Computed values

crystal, theory, d(Hf–N) of the new bond in the first product [angstrom], MBO(Hf–N) for the new bond in the first product, Hirshfeld charge of Hf in the first product [e], newly formed H–I bond distance in product 2 [angstrom], Mayer bond index for the H-I bond formed in the second product
gas-phase conversion of Hf(NH2)3I to Hf(NH2)4 via protonolysis by NH3 with release of HI, ωB97X-D3(BJ), 2.05, 1.09, 0.78, 1.61, 0.99